Computed values

## MgHf<sub>3</sub>Ni<sub>8</sub> in #160
DFT-r2SCAN results
mean interband ε2 from 800 to 2500 nm: 54

## NaAu<sub>2</sub>Sb<sub>2</sub> in #12
r2SCAN+rVV10 results
mean interband ε2 from 800 to 2500 nm: 17

## AgSb4Te7 in P-3m1
r2SCAN+rVV10 results
mean interband ε2 from 800 to 2500 nm: 23

## Mg3Ga2 in R-3c
DFT-r2SCAN results
mean interband ε2 from 800 to 2500 nm: 33

## SrZn<sub>2</sub>Bi<sub>2</sub> in #69
r2SCAN+rVV10 results
mean interband ε2 from 800 to 2500 nm: 12

## V<sub>3</sub>Ru<sub>5</sub> in #65
DFT-r2SCAN results
mean interband ε2 from 800 to 2500 nm: 64

## Y<sub>2</sub>MnCoSi<sub>2</sub> in #115
DFT-r2SCAN results
mean interband ε2 from 800 to 2500 nm: 25

## NiPt<sub>4</sub>Zn<sub>5</sub> in #123
DFT-r2SCAN results
mean interband ε2 from 800 to 2500 nm: 20